First-principles data

formula; space group; case; method; remark; surface formation energy [J m-2]
Be1 P2 Si1; Pna21, No. 33; (100) surface; DFT (r2SCAN); -; 1.08
AlTa8IO25; I-4; (100) surface; DFT (r2SCAN); -; 1.01
N2 Zr3; R-3c, No. 167; (11-20) surface; DFT (r2SCAN); -; 2.36
B2 Nb2 Ta1; P4/mbm, No. 127; (210) surface; DFT (r2SCAN); -; 3.45
WO3; Cc; (010) surface; r²SCAN+U; -; 0.92
rock-salt GeTe; -; (210) surface; DFT (r2SCAN); perhaps lowered by a distortion; 0.23
Cs4HgCdSn2; Pmma; (011) surface; r²SCAN+rVV10; -; 0.31
B1 Cl1 F6; Amm2, No. 38; (031) surface; r²SCAN+rVV10; perhaps lowered by a distortion; 0.20